Simulation summary

At the r2SCAN+U level, Co2LiO3 (C2/m, no. 12) shows a density ρ of 5.54 g/cm3 and an energy relative to the most stable decomposition products of 44 meV/atom.
According to DFT-PBE, CaSiB2O6 (I4/m) has a density ρ of 3.16 g/cm3, an energy relative to the most stable decomposition products of 144 meV/atom and an E_coh per atom of 6.37 eV atom⁻¹.